Computed values

Compound & Symmetry & System & Functional & Remark & Result \\
\hline
Mg3TiRh4 & P4/mmm & - & AM05 & - & density of states within about 0.2 eV of the Fermi energy 0.387 states/eV per atom \\
YSi2 & P6/mmm & - & vdW-DF-cx & - & density of states within about 0.2 eV of the Fermi energy 0.579 states/eV per atom; mean Fermi speed 6.955 10⁵ m/s \\
HfTaNbIr & F-43m & - & DFT-LDA & - & density of states within about 0.2 eV of the Fermi energy 0.752 states/eV per atom; mean Fermi speed 3.745 10⁵ m/s \\
TiCu$_{2}$Ga & Fm-3m & - & PBEsol+SOC & - & density of states within about 0.2 eV of the Fermi energy 0.413 states/eV per atom; mean Fermi speed 4.998 10⁵ m/s \\
TiRu$_{2}$Al$_{3}$ & Pm & - & GGA-PBEsol & - & density of states within about 0.2 eV of the Fermi energy 0.428 states/eV per atom; G$_{VRH}$ 72.63 GPa; Young's modulus (Voigt–Reuss–Hill average) 187.6 GPa; polarization-averaged intraband plasma energy 2.756 eV; ρ$_{0λ}$ averaged over transport directions 24.43 10⁻¹⁶ Ω m²; Hill-averaged Poisson ratio 0.291 \\
Hf$_{2}$GaC & P6$_{3}$/mmc & - & HSEsol & - & density of states within about 0.2 eV of the Fermi energy 0.214 states/eV per atom \\
CuO & P42/mmc & +4.5% biaxial strain in the (100) plane & r²SCAN & - & density of states within about 0.2 eV of the Fermi energy 0.570 states/eV per atom; mean Fermi speed 2.851 10⁵ m/s; E$_{strain}$ 41.71 meV per atom; average in-plane normal stress (+ tensile, − compressive) 13.15 GPa \\
CdVPd$_{2}$ & P4/mmm & - & r²SCAN & - & density of states within about 0.2 eV of the Fermi energy 0.719 states/eV per atom; mean Fermi speed 4.074 10⁵ m/s; polarization-averaged intraband plasma energy 5.037 eV; intraband plasma frequency ω$_{p}$ (E ∥ ab) 4.914 eV; Drude plasma frequency for light polarized along c 5.276 eV; ρ$_{0λ}$ averaged over transport directions 9.837 10⁻¹⁶ Ω m² \\
Ag$_{5}$Al$_{3}$ & P4/mmm & - & DFT-LDA & - & density of states within about 0.2 eV of the Fermi energy 0.288 states/eV per atom \\
hexagonal diamond Sn & - & -1.5% biaxial strain in (0001), no Poisson relaxation & PBEsol+SOC & - & density of states within about 0.2 eV of the Fermi energy 0.075 states/eV per atom \\
Nb6IrNi & Pm-3 & - & GGA-PBEsol & - & density of states within about 0.2 eV of the Fermi energy 0.804 states/eV per atom; G$_{VRH}$ 92.87 GPa; Young's modulus (Voigt–Reuss–Hill average) 244.1 GPa; single-crystal elastic constant C11 405.6 GPa; single-crystal elastic constant C12 125.2 GPa; single-crystal elastic constant C44 70.08 GPa \\
hexagonal TiB$_{2}$ & - & +2.4% biaxial strain in (10-10), no Poisson relaxation & HSEsol & - & density of states within about 0.2 eV of the Fermi energy 0.103 states/eV per atom; E$_{strain}$ 20.51 meV per atom; average in-plane normal stress (+ tensile, − compressive) 15.71 GPa \\
L12 TiAl$_{3}$ & Pm-3m & - & GGA-PBEsol & - & density of states within about 0.2 eV of the Fermi energy 0.599 states/eV per atom; mean Fermi speed 5.058 10⁵ m/s; polarization-averaged intraband plasma energy 5.988 eV; ρ$_{0λ}$ averaged over transport directions 9.101 10⁻¹⁶ Ω m² \\
HfRuCoZn & F-43m & using the HfRuCoAl cell parameters & PBEsol+SOC & - & density of states within about 0.2 eV of the Fermi energy 1.014 states/eV per atom; largest on-site spin moment 0.001 μB \\
TiIrSi & P-62m & - & SCAN+rVV10 & - & density of states within about 0.2 eV of the Fermi energy 0.560 states/eV per atom \\
Nb$_{6}$MoSn & Pm-3 & - & HSE & doubtful & density of states within about 0.2 eV of the Fermi energy 0.565 states/eV per atom \\